- CaBi$_{2}$O$_{6}$ (P$\bar{3}$1m, no. 162), +1% biaxial strain in (0001), no Poisson relaxation: DSH calculated band gap 3.8 eV
- ordered Sr$_{0.5}$Ca$_{0.5}$S (R$\bar{3}$m, no. 166), biaxial ε$_{∥}$ = +1%, (10$\bar{1}$0) plane: DD-RSH-CAM calculated band gap 4.1 eV
- half-Heusler ZrNiGe (F-43m), +3% biaxial strain in the (001) plane: HSE calculated band gap 0.5 eV
- Fr$_{2}$Cs$_{6}$Te$_{3}$Se (Fmm2, no. 42): DD-RSH-CAM calculated band gap 3.4 eV
- Mg$_{3}$Sc$_{4}$Hf (P4/mmm, no. 123): HISS calculated band gap 0.0 eV
- MgTi2Ir3 (P4/mmm): HSE calculated band gap 0.0 eV
- RbAsH (P$\bar{1}$, no. 2): SOGGA11-X calculated band gap 2.4 eV
- CaPbCdO$_{2}$ICl (Cm, no. 8): DD-RSH-CAM calculated band gap 4.8 eV
- HfPdGeSi (Pmn2$_{1}$, no. 31): HSE12 calculated band gap 0.0 eV
- Sn$_{2}$TiTe$_{6}$ (C2/m, no. 12): HSE calculated band gap 0.0 eV
- Sc$_{6}$Al$_{2}$O (Fm$\bar{3}$m, no. 225): rSCAN calculated band gap 0.0 eV
- YSc$_{2}$InN$_{4}$ (P4/mmm, no. 123), +2% biaxial strain in (001), no Poisson relaxation: HSE calculated band gap 0.9 eV
- InGa$_{3}$BSb$_{5}$ (R3m, no. 160): SCAN calculated band gap 0.0 eV
- Sc$_{2}$GaN$_{3}$ (P2$_{1}$/m, no. 11), in the Sc$_{2}$InN$_{3}$ lattice: HSE calculated band gap 2.0 eV
- Bi$_{3}$S$_{3}$O$_{2}$ (I4/mmm, no. 139): rMS-RPBEl calculated band gap 0.4 eV
- Re$_{4}$CoNiSn$_{6}$ (Immm, no. 71): vdW-DF-C09 calculated band gap 0.0 eV